At the scalar-relativistic ωB97M-V level, an isolated system of one neutral nickel atom and one neutral cesium atom (lowest-energy electronic solution found, vs. two non-interacting atoms) (remark: not checked against measurements) shows an interaction potential at an internuclear distance of 1.3 Å of 37.54 eV, an interaction potential at an internuclear distance of 1.4 Å of 23.49 eV, an interaction potential at an internuclear distance of 1.5 Å of 14.46 eV, an interaction potential at an internuclear distance of 1.6 Å of 8.664 eV, an interaction potential at an internuclear distance of 1.8 Å of 2.737 eV and an interaction potential at an internuclear distance of 2 Å of 0.628 eV. According to HSE06 on r²SCAN geometries, As-site-doped GaAs (F-43m) with 6.9×10²⁰ Si atoms per cm³ (3.12% of that sublattice) (periodically repeated neutral dopants, lattice constants fixed at the undoped r2SCAN values, no SOC) (remark: not checked against measurements) has an undoped-host L-valley offset EL − Ec of 0.411 eV and a dopant-induced change in the L-valley offset from the conduction band edge of -0.031 eV. At the r²SCAN-D4//ωB97X-D3(BJ) level, the gas-phase dissociation Te(iPr)2 → Te(iPr) + iPr (remark: not checked against measurements; a structure keeps a stray imaginary mode) shows a BDE at 0 K of 1.82 eV. According to r²SCAN+rVV10, the reaction Zr(NH3)* + 4 F* → Zr vacancy + ZrF4(NH3)(g) at a top Zr atom (originally bonded to 6 F) on β-ZrF4(-111) (1.80 nm² cell) (remark: not checked against measurements; a state may be metastable) has a desorption energy (E_des) of the etch product of 2.95 eV.